Computed values

With LDA, we obtain for the (110) face of Ti4CuGa5 (#83) (8.8 Å film) an average DOS within approximately ±0.2 eV of the Fermi level of 0.990 states/eV per atom.
Calculations on Sn substituting for Pt (Sn_Pt) in damiaoite (PtIn2) (25% Sn) with rSCAN yield an average DOS within approximately ±0.4 eV of the Fermi level of 0.304 states/eV per atom.
Calculations on GaAlSe3 (C2/m) with HSE06+D3(BJ) yield a calculated minimum direct band gap of 2.417 eV and a hole effective mass mh* harmonically averaged over directions of 1.095 mₑ.
With r²SCAN, we obtain for a neutral Co-site vacancy (V_Co) (site 4 of 4) in TiTaCo4Pt2 (#25) (32-atom cell) (remark: doubtful) a mean radial shift ⟨Δr⟩ of the defect's first neighbours (negative if inward) of 0.009 angstrom and a largest host-atom relaxation distance of 0.084 angstrom.
Calculations on the (100) face of Sr2HfTe4 (#55) (8.2 Å film) with HSE yield a calculated minimum direct band gap of 1.688 eV.
Calculations on Ta3C2N (Ama2) with OFR2 (remark: doubtful: it includes the strain energy of another functional's geometry) yield an energy of mixing ΔE_mix (reference states: TaN and TaC, both in space group P-62m) of -35.62 meV/atom.
With HSE, we obtain for MgCo5Ga4 (P4/mmm) an average DOS within approximately ±0.2 eV of the Fermi level of 0.182 states/eV per atom.
Calculations on GdLuTi4Ir4 (#65) with r²SCAN yield a bulk modulus of 157 GPa.